Simulation summary

Q: What does PBEsol on r2SCAN+rVV10 geometries give for an m-Hf0.5Zr0.5O2 (111) slab in vacuum (P21/c, 5 cation layers) (Hf/Zr in alternate layers, double-sided adsorption, 1 HF per side, cell area 49 Å²) (remark: not checked against measurements)?
A: The E_surf (mean of both faces, relative to the crystal and free HF at 0 K) is 0.6 J/m^2, the relative energy ΔE taking the bulk m-phase (P21/c) and isolated HF at 0 K as zero is 198.5 meV per cation and the ΔE per adsorbed HF with respect to the clean film (negative when adsorption is favored) is -2.111 eV.

Task: estimate the r2SCAN on r2SCAN+rVV10 geometries result for a free-standing (100) slab of polar orthorhombic (Pca21) HfO2 with 6 cation layers (polar axis ∥ c, double-sided NH3 adsorption at 2 per 25 Å² per face) (remark: not checked against measurements; it may have no barrier to the lower form; only metastable).
Answer: E_surf (mean of both faces, relative to the crystal and free NH3 at 0 K) 0.6 J/m^2, relative energy ΔE taking the bulk m-phase (P21/c) and isolated NH3 at 0 K as zero 220.1 meV per cation and ΔE per adsorbed NH3 with respect to the clean film (negative when adsorption is favored) -0.866 eV

Task: estimate the one-shot HSE06 on r2SCAN+rVV10 orbitals and geometries result for a free-standing ZrO2 slab (parent phase: cubic Fm-3m, orientation: (111), cation layers: 8) (bare surfaces, constrained to its original symmetry) (remark: not checked against measurements; keeps its phase only while its symmetry is held).
Answer: E_surf (mean of both faces) 1.0 J/m^2 and E − E(bulk monoclinic P21/c) 341.6 meV per cation